Y5ZrN4F4 [P2/m] was studied in r2SCAN+D4, where its heat of formation equals -2.83 eV atom⁻¹.
Within r²SCAN, Na3BiSe3 [R3c] is found to have an optical dielectric constant calculated with r2SCAN of 6.33.
SrCd3O4 [Cmmm] was studied in HSE06, where its magnetic moment equals 0.00 μ_B/atom.
Within phonons at Γ and the response to a field (r2SCAN+rVV10), TlNbSe3 [P212121] (temperature: 600, bands: hse06, carriers: electrons, doping: 19) is found to have a zero-frequency dielectric constant ε(0) given to AMSET of 39.8 and an effective polar optical phonon energy ħω_po of 13 meV.
GdAuO3 [Pbcm] was studied in r²SCAN, where its calculated density equals 9.70 g/cm³, its energy relative to competing phases equals -28 meV/atom and its cohesive energy of the solid equals 5.23 eV atom⁻¹.
Within Boltzmann equation in PET-MAD, on a structure that the potential relaxed and DFT didn't, AlSbO4 [Cmmm] (temperature: 300) is found to have a ratio of coherences' conductivity κ_C to total lattice thermal conductivity at 300 K (Boltzmann equation, machine-learned force field) of 0.70 %, a four-phonon scattering fraction for heat-carrying phonons at 300 K (BTE, MLIP) of 2.7 %, a κ-weighted median phonon MFP (MLIP, BTE, 300 K) of 65.4 nm, a lattice thermal conductivity along the a axis at 300 K from the Boltzmann transport equation with a machine learning interatomic potential of 26.23 W/mK, a lattice thermal conductivity κ_b at 300 K from BTE calculations with an ML potential of 42.70 W/mK and a lattice contribution to the c-axis thermal conductivity at 300 K from Boltzmann transport theory with a machine learning potential (MLP) of 54.11 W/mK.
Cr3O4 [I41/amd] (double counting: fixed, bands: r2scan, kelvin: 600, wavelength: 633) was studied in r2SCAN+DMFT at 600 K with no U on the anions and a fixed double counting, where its R(633 nm) from DMFT equals 29 %, its optical absorption coefficient α at λ = 633 nm (DMFT) equals 16.5 per μm, its photon energy at α = 5 × 10⁴ cm⁻¹ for an insulator in DMFT equals 1.5 eV and its solar-weighted absorptance of the 200-nm-thick insulator film from dynamical mean-field theory equals 68 %.
The (023) surface of ScGa7N8 [Cm] was studied in r²SCAN, where its surface energy σ equals 1.79 J/m2.